ZrNi<sub>4</sub>Zn [F-43m, #216] was studied in HSE06 (remark: doubtful: it includes the strain energy of another functional's geometry), where its ΔE<sub>f</sub> equals -0.3 eV/atom.
ordered Cu<sub>3</sub>Al<sub>0.5</sub>Ga<sub>0.5</sub> [P-6m2, #187] was studied in r2SCAN, where its intrinsic resistivity at 300 K equals 5 uOhm cm.
Within HSE06, Mg<sub>2</sub>Hg<sub>3</sub>Zn<sub>3</sub>Se<sub>8</sub> [P3m1, #156] is found to have a theoretical VBM–CBM gap of 0.9 eV.
ScGaSe2Te [Imm2] was studied in HSE06 (remark: doubtful: it includes the strain energy of another functional's geometry), where its excess enthalpy over a mechanical mixture of Immm Sc<sub>2</sub>Se<sub>2</sub>Te and Immm Ga<sub>2</sub>Se<sub>2</sub>Te equals 67.87 meV per atom.
PbAs<sub>2</sub>Te<sub>4</sub> [R-3m, #166] was studied in HSE06, where its theoretical lowest direct bandgap equals 0.903 eV.
BaIrRhB<sub>2</sub> [I-4m2, #119] was studied in PET-OMat-S (machine-learned potential), where its G<sub>H</sub> equals 55.50 GPa, its VRH-averaged elastic modulus E equals 139.6 GPa, its elastic stiffness coefficient c<sub>11</sub> equals 263.5 GPa, its elastic stiffness coefficient c<sub>12</sub> equals 100.4 GPa, its elastic stiffness coefficient c<sub>13</sub> equals 26.10 GPa and its elastic stiffness coefficient c<sub>33</sub> equals 122.5 GPa.
SnPbGe<sub>2</sub> [Pmc2<sub>1</sub>, #26] (ε<sub>biax</sub> = +1.6% in the (001) plane, all other strains zero) was studied in PET-OMAD-S (machine-learned potential), where its strain-induced change in total energy equals 5.049 meV per atom and its mean in-plane stress σ<sub>∥</sub> (positive = tensile) equals 1.635 GPa.
Within PBEsol, TbNbSi [P4/nmm, #129] is found to have a ΔE<sub>f</sub> of -0.6 eV/atom.